Calculated properties

crystal & symmetry & functional & shear modulus [GPa] & modulus of elasticity in tension [GPa] \\
\hline
CsBa11Th4Au24Zn8 & #183 & r2SCAN & 17 & 47 \\
Fe3Au2 & #139 & r2SCAN & 44 & 121 \\
Be4GeN4 & #137 & r2SCAN & 161 & 384 \\
Cu2MgGeTe4 & I-4 & r2SCAN & 22 & 56 \\
SnSiSeS & #11 & r2SCAN+rVV10 & 19 & 46 \\
GaTaMo2Te3 & #11 & r2SCAN+rVV10 & 23 & 57 \\
Cr2C & Pnnm & r2SCAN & 107 & 250 \\
TiMoAl2Si2 & Pmma & r2SCAN & 73 & 188 \\
CsTh2I5 & #2 & r2SCAN+rVV10 & 9 & 23 \\
Ta4Ni3IrPt4 & #6 & r2SCAN & 87 & 234 \\
Mn8Sb16O33 & #1 & r2SCAN+U & 21 & 56 \\
Fe4Ni5 & C2/m & r2SCAN & 74 & 197 \\
CuHgBe2InTe5 & #1 & r2SCAN & 26 & 66 \\
Zr2O3(TeO3) & #4 & r2SCAN & 53 & 131 \\
Ba8ScHf3Ta4O24 & P4/mmm & r2SCAN & 99 & 249 \\
LiMg3InO5 & #63 & r2SCAN+rVV10 & 111 & 270 \\